First-principles data

With r2SCAN+U, we obtain for a (001) slab of double perovskite strontium nickel molybdate (space group I4/m) (outermost layer Sr2O2, subsurface NiMoO4, from the bulk band edges) a conduction band minimum below the vacuum level of 1.82 eV. With HSE06, we obtain for a (001) slab of CuNbO3F (space group P-1) (outermost layer O, subsurface F, from the bulk band edges) a conduction band minimum below the vacuum level of 5.37 eV. With HSE06, we obtain for a (001) slab of Na2S2O6·2H2O (space group Pnma) (outermost layer 2 H, subsurface O, from the bulk band edges) a conduction band minimum below the vacuum level of 0.95 eV. Calculations on the (11-1) surface of AgHfO(PO4) (space group C2/c) (ending in O over Hf, from the bulk band edges) with r2SCAN yield a conduction band minimum below the vacuum level of 3.36 eV. With r2SCAN+rVV10, we obtain for a (101) slab of ordered GeTe0.8Se0.2 (space group C2/m) (outermost layer Ge5Te4Se, subsurface Ge5Te4Se, from the bulk band edges) a conduction band minimum below the vacuum level of 3.95 eV. Calculations on a (310) slab of PdSe2O5 (space group C2/c) (outermost layer Se (out of SeO2), subsurface 2 O, O, 2 O (out of SeO2) and Pd2Se2, from the bulk band edges) with HSE06 yield a conduction band minimum below the vacuum level of 3.53 eV. Calculations on a (101) slab of AgCd2GaS4 (space group I-42m) (outermost layer a half-occupied layer of Ag, subsurface S, from the bulk band edges) with HSE06 yield a conduction band minimum below the vacuum level of 4.35 eV. Calculations on a (110) slab of Ag2CdGeTeSe3 (space group Cm) (outermost layer a half-occupied layer of Se, subsurface Ag and Se, from the bulk band edges) with HSE06 yield a conduction band minimum below the vacuum level of 5.38 eV.